At the r2SCAN+rVV10 level, La3AlVSe7 [P63, #173] shows a √⟨u²⟩ per Cartesian component for La at 0 K of 0.038 Å, a √⟨u²⟩ per Cartesian component for Al at 0 K of 0.051 Å, a √⟨u²⟩ per Cartesian component for V at 0 K of 0.045 Å and a √⟨u²⟩ per Cartesian component for Se at 0 K of 0.043 Å. At the r2SCAN+U level, Ga4V2O9 [P-3c1, #165] shows a √⟨u²⟩ per Cartesian component for Ga at 0 K of 0.036 Å, a √⟨u²⟩ per Cartesian component for V at 0 K of 0.037 Å and a √⟨u²⟩ per Cartesian component for O at 0 K of 0.052 Å. According to r²SCAN, Ba3Al10GeO20 [C2/m, #12] has a √⟨u²⟩ per Cartesian component for Ba at 0 K of 0.037 Å, a √⟨u²⟩ per Cartesian component for Al at 0 K of 0.043 Å, a √⟨u²⟩ per Cartesian component for Ge at 0 K of 0.033 Å and a √⟨u²⟩ per Cartesian component for O at 0 K of 0.055 Å. According to r²SCAN, LiSrN [P42/mmc, #131] has a √⟨u²⟩ per Cartesian component for Li at 0 K of 0.085 Å, a √⟨u²⟩ per Cartesian component for Sr at 0 K of 0.041 Å and a √⟨u²⟩ per Cartesian component for N at 0 K of 0.065 Å. At the r²SCAN level, CuAuGa4 [P4/mmm, #123] shows a √⟨u²⟩ per Cartesian component for Cu at 0 K of 0.045 Å, a √⟨u²⟩ per Cartesian component for Au at 0 K of 0.037 Å and a √⟨u²⟩ per Cartesian component for Ga at 0 K of 0.046 Å. According to r²SCAN, mercury(II) hydroxide fluoride [P212121, #19] has a √⟨u²⟩ per Cartesian component for Hg at 0 K of 0.039 Å, a √⟨u²⟩ per Cartesian component for O at 0 K of 0.064 Å, a √⟨u²⟩ per Cartesian component for H at 0 K of 0.121 Å and a √⟨u²⟩ per Cartesian component for F at 0 K of 0.074 Å. At the r2SCAN+U level, Ca3Mg2Fe(CO3)6 [P-1, #2] shows a √⟨u²⟩ per Cartesian component for Ca at 0 K of 0.050 Å, a √⟨u²⟩ per Cartesian component for Mg at 0 K of 0.052 Å, a √⟨u²⟩ per Cartesian component for Fe at 0 K of 0.043 Å, a √⟨u²⟩ per Cartesian component for C at 0 K of 0.051 Å and a √⟨u²⟩ per Cartesian component for O at 0 K of 0.061 Å. According to r²SCAN, zinc tetraborate [Cmcm, #63] has a √⟨u²⟩ per Cartesian component for Zn at 0 K of 0.039 Å, a √⟨u²⟩ per Cartesian component for B at 0 K of 0.048 Å and a √⟨u²⟩ per Cartesian component for O at 0 K of 0.047 Å. According to r2SCAN+rVV10, ordered Mg0.125Cd0.875Te [F-43m, #216] has a √⟨u²⟩ per Cartesian component for Mg at 0 K of 0.064 Å, a √⟨u²⟩ per Cartesian component for Cd at 0 K of 0.049 Å and a √⟨u²⟩ per Cartesian component for Te at 0 K of 0.043 Å. At the r2SCAN+U level, Mg30ZnFeO32 [P4/mmm, #123] shows a √⟨u²⟩ per Cartesian component for Mg at 0 K of 0.047 Å, a √⟨u²⟩ per Cartesian component for Zn at 0 K of 0.039 Å, a √⟨u²⟩ per Cartesian component for Fe at 0 K of 0.038 Å and a √⟨u²⟩ per Cartesian component for O at 0 K of 0.051 Å. According to r²SCAN, Nb2NiRuSn2 [I-42d] has a √⟨u²⟩ per Cartesian component for Nb at 0 K of 0.034 Å, a √⟨u²⟩ per Cartesian component for Ni at 0 K of 0.039 Å, a √⟨u²⟩ per Cartesian component for Ru at 0 K of 0.032 Å and a √⟨u²⟩ per Cartesian component for Sn at 0 K of 0.033 Å. At the r²SCAN level, Cu2RhF6 [Pnnm, #58] shows a √⟨u²⟩ per Cartesian component for Cu at 0 K of 0.047 Å, a √⟨u²⟩ per Cartesian component for Rh at 0 K of 0.036 Å and a √⟨u²⟩ per Cartesian component for F at 0 K of 0.065 Å. At the r²SCAN level, CaMgAu [Pnma, #62] shows a √⟨u²⟩ per Cartesian component for Ca at 0 K of 0.055 Å, a √⟨u²⟩ per Cartesian component for Mg at 0 K of 0.061 Å and a √⟨u²⟩ per Cartesian component for Au at 0 K of 0.038 Å. According to r²SCAN, Cu7Ag [P4/mmm, #123] has a √⟨u²⟩ per Cartesian component for Cu at 0 K of 0.043 Å and a √⟨u²⟩ per Cartesian component for Ag at 0 K of 0.036 Å. At the r²SCAN level, Ag4P2S7 [C2/c, #15] shows a √⟨u²⟩ per Cartesian component for Ag at 0 K of 0.057 Å, a √⟨u²⟩ per Cartesian component for P at 0 K of 0.048 Å and a √⟨u²⟩ per Cartesian component for S at 0 K of 0.056 Å. At the r²SCAN level, Mg2HfO4 [C2/m] shows a √⟨u²⟩ per Cartesian component for Mg at 0 K of 0.049 Å, a √⟨u²⟩ per Cartesian component for Hf at 0 K of 0.029 Å and a √⟨u²⟩ per Cartesian component for O at 0 K of 0.054 Å. According to r2SCAN+U, Zn3CoO4 [Pmn21] has a √⟨u²⟩ per Cartesian component for Zn at 0 K of 0.043 Å, a √⟨u²⟩ per Cartesian component for Co at 0 K of 0.043 Å and a √⟨u²⟩ per Cartesian component for O at 0 K of 0.054 Å. At the r²SCAN level, Ac3O4I [P4/mmm] shows a √⟨u²⟩ per Cartesian component for Ac at 0 K of 0.029 Å, a √⟨u²⟩ per Cartesian component for O at 0 K of 0.059 Å and a √⟨u²⟩ per Cartesian component for I at 0 K of 0.050 Å. At the r2SCAN+rVV10 level, barium thiosilicate [P21/m, #11] shows a √⟨u²⟩ per Cartesian component for Ba at 0 K of 0.042 Å, a √⟨u²⟩ per Cartesian component for Si at 0 K of 0.049 Å and a √⟨u²⟩ per Cartesian component for S at 0 K of 0.056 Å. According to r²SCAN, hexagonal Mn3Ge has a √⟨u²⟩ per Cartesian component for Mn at 0 K of 0.044 Å and a √⟨u²⟩ per Cartesian component for Ge at 0 K of 0.040 Å. According to r²SCAN, Y2MgZrO6 [P21/c, #14] has a √⟨u²⟩ per Cartesian component for Y at 0 K of 0.037 Å, a √⟨u²⟩ per Cartesian component for Mg at 0 K of 0.049 Å, a √⟨u²⟩ per Cartesian component for Zr at 0 K of 0.033 Å and a √⟨u²⟩ per Cartesian component for O at 0 K of 0.056 Å. At the r²SCAN level, SrNiC2 [Amm2, #38] shows a √⟨u²⟩ per Cartesian component for Sr at 0 K of 0.039 Å, a √⟨u²⟩ per Cartesian component for Ni at 0 K of 0.040 Å and a √⟨u²⟩ per Cartesian component for C at 0 K of 0.057 Å. At the r2SCAN+U level, orthorhombic Ni4Nb2O9 [Pbcn, #60] shows a √⟨u²⟩ per Cartesian component for Ni at 0 K of 0.039 Å, a √⟨u²⟩ per Cartesian component for Nb at 0 K of 0.032 Å and a √⟨u²⟩ per Cartesian component for O at 0 K of 0.054 Å. According to r²SCAN, BaLa2ZnO5 [I4/mcm, #140] has a √⟨u²⟩ per Cartesian component for Ba at 0 K of 0.038 Å, a √⟨u²⟩ per Cartesian component for La at 0 K of 0.033 Å, a √⟨u²⟩ per Cartesian component for Zn at 0 K of 0.040 Å and a √⟨u²⟩ per Cartesian component for O at 0 K of 0.064 Å. According to r2SCAN+rVV10, CsSm2CuSe4 [Cmcm, #63] has a √⟨u²⟩ per Cartesian component for Cs at 0 K of 0.044 Å, a √⟨u²⟩ per Cartesian component for Sm at 0 K of 0.037 Å, a √⟨u²⟩ per Cartesian component for Cu at 0 K of 0.053 Å and a √⟨u²⟩ per Cartesian component for Se at 0 K of 0.043 Å. At the r²SCAN level, CuAlS2 [P-4m2] shows a √⟨u²⟩ per Cartesian component for Cu at 0 K of 0.053 Å, a √⟨u²⟩ per Cartesian component for Al at 0 K of 0.051 Å and a √⟨u²⟩ per Cartesian component for S at 0 K of 0.049 Å. At the r²SCAN level, MgIn2(BO3)2 [P-1, #2] shows a √⟨u²⟩ per Cartesian component for Mg at 0 K of 0.053 Å, a √⟨u²⟩ per Cartesian component for In at 0 K of 0.038 Å, a √⟨u²⟩ per Cartesian component for B at 0 K of 0.053 Å and a √⟨u²⟩ per Cartesian component for O at 0 K of 0.058 Å. According to r2SCAN+rVV10, Sr3AsP [P21/c, #14] has a √⟨u²⟩ per Cartesian component for Sr at 0 K of 0.046 Å, a √⟨u²⟩ per Cartesian component for As at 0 K of 0.046 Å and a √⟨u²⟩ per Cartesian component for P at 0 K of 0.055 Å. At the r²SCAN level, Li2C2 [Immm] shows a √⟨u²⟩ per Cartesian component for Li at 0 K of 0.087 Å and a √⟨u²⟩ per Cartesian component for C at 0 K of 0.070 Å. At the r²SCAN level, NdBi2O4I [P4/mmm] shows a √⟨u²⟩ per Cartesian component for Nd at 0 K of 0.033 Å, a √⟨u²⟩ per Cartesian component for Bi at 0 K of 0.031 Å, a √⟨u²⟩ per Cartesian component for O at 0 K of 0.057 Å and a √⟨u²⟩ per Cartesian component for I at 0 K of 0.045 Å. At the r²SCAN level, Nb2CP [P63/mmc, #194] shows a √⟨u²⟩ per Cartesian component for Nb at 0 K of 0.032 Å, a √⟨u²⟩ per Cartesian component for C at 0 K of 0.052 Å and a √⟨u²⟩ per Cartesian component for P at 0 K of 0.042 Å. According to r²SCAN, RbLaW2O8 [C2/m] has a √⟨u²⟩ per Cartesian component for Rb at 0 K of 0.048 Å, a √⟨u²⟩ per Cartesian component for La at 0 K of 0.034 Å, a √⟨u²⟩ per Cartesian component for W at 0 K of 0.029 Å and a √⟨u²⟩ per Cartesian component for O at 0 K of 0.058 Å.